Computed values

HSE06 with spin–orbit coupling predicts that holes in PbB$_{2}$O$_{3}$F$_{2}$ [P31m, No. 157] has a Seebeck coefficient at 900 K and a carrier concentration of 1e+18 cm⁻³ of 840 μV K⁻¹, a Seebeck coefficient at 900 K and a carrier concentration of 1e+19 cm⁻³ of 642 μV K⁻¹, a Seebeck coefficient at 900 K and a carrier concentration of 1e+20 cm⁻³ of 444 μV K⁻¹ and a Seebeck coefficient at 900 K and a carrier concentration of 1e+21 cm⁻³ of 249 μV K⁻¹.
r2SCAN with spin–orbit coupling predicts that holes in CaCuScSe$_{3}$ [P2$_{1}$/m, No. 11] (remark: The undoped crystal's own electrons and holes change the coefficient by 10 μV/K or more up to 10¹⁸ per cm³ at 600 K and up to 10¹⁹ at 900 K, and the second set's often at heavier doping and lower temperature too. Those values, of which some even have their sign reversed, hang on the gap, and on giving electrons and holes the same relaxation time. r2SCAN usually makes a gap too narrow. HSE06 gives these bands a gap of 1.21 eV) has a Seebeck coefficient at 900 K and a carrier concentration of 1e+18 cm⁻³ of -65 μV K⁻¹, a Seebeck coefficient at 900 K and a carrier concentration of 1e+19 cm⁻³ of 222 μV K⁻¹, a Seebeck coefficient at 900 K and a carrier concentration of 1e+20 cm⁻³ of 272 μV K⁻¹ and a Seebeck coefficient at 900 K and a carrier concentration of 1e+21 cm⁻³ of 82 μV K⁻¹.
HSE06 with spin–orbit coupling predicts that holes in Ba3W2O9 [R-3c] has a Seebeck coefficient at 900 K and a carrier concentration of 1e+18 cm⁻³ of 786 μV K⁻¹, a Seebeck coefficient at 900 K and a carrier concentration of 1e+19 cm⁻³ of 588 μV K⁻¹, a Seebeck coefficient at 900 K and a carrier concentration of 1e+20 cm⁻³ of 389 μV K⁻¹ and a Seebeck coefficient at 900 K and a carrier concentration of 1e+21 cm⁻³ of 192 μV K⁻¹.
HSE06 with spin–orbit coupling gives electrons in KAuSe2 [P4/mbm] a Seebeck coefficient at 900 K and a carrier concentration of 1e+18 cm⁻³ of -779 μV K⁻¹, a Seebeck coefficient at 900 K and a carrier concentration of 1e+19 cm⁻³ of -581 μV K⁻¹, a Seebeck coefficient at 900 K and a carrier concentration of 1e+20 cm⁻³ of -383 μV K⁻¹ and a Seebeck coefficient at 900 K and a carrier concentration of 1e+21 cm⁻³ of -188 μV K⁻¹.